DFT results

GW (G₀W₀@r2SCAN) run on BN in No. 55 finished: computed band-gap energy = 7.40 eV; vs experiment: BN (h-BN, P63/mmc): band gap 5.9 eV (approximate)
PBEsol run on SrSn2Sb2As4 in P-3m1 finished: net spin moment = 0.00 Bohr magnetons per atom
r²SCAN run on MgNbO3 in No. 161 finished: G = 86 GPa, Young's modulus = 222 GPa
r²SCAN run on Ga5C4 in P21 finished: computed band-gap energy = 0.00 eV